1. Ga2AlSbSe3 (space group Cm): r2SCAN+rVV10 formation energy -0.6 eV/atom
2. lithium orthoniobate (space group I-43m): HSE06 computed smallest direct gap 5.51 eV
3. AuRuF7 (space group P-1): r2SCAN+rVV10 average volume per atom 13 Å³ per atom
4. Fe2AlSn (space group P-3m1): r²SCAN average volume per atom 16 Å³ per atom